First-principles data

| Formula | Case | Method | Remark | Energy change on moving the solute from a substitutional site in bulk RuAl to the segregation site [eV] |
|---|---|---|---|---|
| Co substituting for Ru at the Σ7 (321)[$\bar{1}$11] symmetric tilt grain boundary in CsCl-type RuAl | substituting on the most compressed Ru site, one solute atom per 1.00 nm² | r²SCAN | not checked against measurements | -0.46 |
| S at a Ru site of the metastable coincidence interface joining the (110) face of RuAl to the O-terminated (0001) face of α-quartz SiO$_{2}$ | substituting for Ru 0.9 Å from the interface plane, one solute atom per 1.26 nm², matched at 10:6 surface cells, rotated by 0°, SiO2 strained by 1.1% and -1% | r²SCAN | not checked against measurements; an idealized interface, with no sites tried inside the SiO2; the partner has distorted; the clean interface may be only metastable; the host has moments that may be an artifact; the interface was relaxed in a higher electronic state; it has split into two defects; the solute relaxes over 1 Å off that site | -4.49 |